Simulation summary

crystal	symmetry	system	functional	result
Li3RuO4 (lithium ruthenium oxide)	P2/c, No. 13	F replacing O (next to 5 Li and 1 Ru), 1-in-16 replacement	GW (G0W0@r2SCAN)	calculated largest gap near EF 1.759 eV; calculated HOMO-LUMO gap 1.759 eV
Al2In3NP4(010) slab	Cm, No. 8	7.8 Å slab	r²SCAN	valence band maximum below the vacuum level 5.68 eV